First-principles data

Task: estimate the HSE06 on r²SCAN geometries result for a Ga atom (bonded to 4 O at 1.82 to 1.87 Å) (the higher in coupling of 2 such) in low-density non-crystalline InGaZnO4 (mass density 5.53 g/cm³) (pristine, quenched model 8) (remark: such values missed their lab check; a learned potential made the glass).
Answer: C_Q(⁷¹Ga) 15.5 MHz

Q: What does rev-vdW-DF2 give for the elementary step *Zn(C2H5)2F + *MoF4 → *Mo(C2H5)F4 + *Zn(C2H5)F on the Mo(110) surface (remark: this method missed its lab check; a bond is so stretched that an adsorbate may be little more than its pieces; the barrier may be far too high, as the path may not begin at the reactant's lowest pose; only an estimate, as no saddle converged)?
A: The ΔE‡ from the separately adsorbed reactants is 1.19 eV.

Q: What does r²SCAN+rVV10 give for wurtzite GaN with Y on 4.17% of the cation sites (stress-free, one quasi-random Ga46Y2N48 cell) (remark: this method missed its lab check)?
A: The ε∞ perpendicular to c is 5.49 and the high-frequency relative permittivity ε∞ along c is 5.64.

Task: estimate the scalar-relativistic MP2 result for an isolated pair of neutral C and Nb atoms (lowest electronic state found, head-on collision, by centre-of-mass energy) (remark: not checked against measurements).
Answer: distance of closest approach at 1 eV 1.285 Å, distance of closest approach at 3 eV 1.248 Å, distance of closest approach at 10 eV 1.154 Å, distance of closest approach at 30 eV 1.012 Å, distance of closest approach at 100 eV 0.809 Å and distance of closest approach at 300 eV 0.605 Å

Q: What does PBEsol + Kubo-Greenwood give for antisite disorder in monoclinic Al1 Cu1 [#12] (long-range order parameter S = 0.00, with 1 fully ordered and 0 fully disordered, static lattice, directionally averaged) (remark: not checked against measurements; the lattice partly rebuilt itself on relaxing; a cell changed shape, which a film might not allow; not fully relaxed)?
A: The ρ_res is 56.3 μΩ·cm.

Task: estimate the r²SCAN+rVV10 result for Ga-substituted Al0.75Sc0.25N in the zinc blende structure, with a Ga cation site fraction of 8.33% (stress-free, Al32Sc12Ga4N48 SQS supercell, one configuration).
Answer: cell length a 4.500 Å

Q: What does DFT-HSE06 give for a single H trapped at an O vacancy in amorphous In–Ga–O with an In:Ga cation ratio of 1:1 (mean over sites, Fermi level at the conduction band minimum, against ½O2 and ½H2) (remark: a learned potential made the glass; not checked against measurements; some of its traps are shallow in r2SCAN, and may ionise in a larger cell)?
A: The charged-state formation energy (q = -1) is 4.76 eV.

Q: What does DD-PBE0 on r²SCAN+rVV10 geometries give for a rutile TiO2/SnO2 (100) superlattice (alternating 2 and 2 cation planes, zero stress, space group Pc) (remark: not checked against measurements)?
A: The computed VBM–CBM gap is 3.78 eV.

Task: estimate the r²SCAN-D4//ωB97X-D3(BJ) result for the gas-phase dissociation HfCp(OH)3 → Hf(OH)3 + Cp (remark: not checked against measurements).
Answer: bond dissociation energy at 0 K 3.96 eV

Task: estimate the DFT-HSE06 result for Hf0.5Zr0.5O2, tetragonal, S.G. P42/nmc, cation sites 6.25% Lu and 6.25% Ta (stress-free, Hf14Zr14Lu2Ta2O64 SQS supercell, one configuration) (remark: not checked against measurements; the tetragonal cell is distorted, and is tetragonal only on average).
Answer: tr(ε∞)/3 4.55

Task: estimate the r²SCAN+rVV10 result for a freestanding HfO2 membrane with (111) faces and 4 cation layers, derived from the polar oIII polymorph (Pca2_1) (polar c axis, 1 O²⁻ moved from the negative face to the positive face per 1×2 surface supercell of 90 Å²) (remark: not checked against measurements).
Answer: deviation of the cation interplanar spacing d_1,2 from its bulk value (planes indexed from the surface with positive polarization charge) -0.6 %, deviation of the cation interplanar spacing d_2,3 from its bulk value (planes indexed from the surface with positive polarization charge) -0.1 % and deviation of the cation interplanar spacing d_3,4 from its bulk value (planes indexed from the surface with positive polarization charge) -0.1 %

Q: What does r²SCAN with HSE06 band edges give for the point defect Ru_Ga in zinc-blende GaAs [#216] (best-case growth conditions for incorporation, μ_Ru = -0.43 eV and μ_Ga = -0.45 eV with the elemental standard states as zero) (remark: not converged with the cell's size; not checked against measurements)?
A: The formation energy at the VBM for charge state -1 is 3.50 eV.